LaAsTe (space group Pnma); r²SCANh; formation energy: -1.6 eV per atom
sodium molybdenum selenide NaMo₃Se₃ (space group P6₃/m); r²SCAN+rVV10; bulk modulus: 47 GPa
orthorhombic Ba₂In₂O₅; r²SCAN for the defects, against the other code's G0W0 band edges; p-type doping limit above G0W0's valence-band top: 0.66 eV; n-type doping limit below G0W0's conduction-band bottom: -0.36 eV
sodium aluminum antimonide Na₇Al₂Sb₅ (space group P2₁/m); evGW0; computed band gap: 1.2 eV
strontium molybdenum oxide Sr₂MoO₅ (space group P1), (0 1 1) surface; r²SCAN+U; adsorption energy of H on an anion: -0.41 eV
CaBiO3 (space group P21/c); DFT-HSE06; computed least direct gap: 2.25 eV
calcium manganese iodide CaMn₅I₁₂ (space group C2/m); r²SCAN+U+rVV10; density: 4.85 g/cm³; energy above competing phases: 7 meV/atom
cubic Ag₂MoO₄, (1 0 0) surface; r²SCAN+rVV10; semilocal electron affinity: 3.83 eV; semilocal ionisation energy: 6.18 eV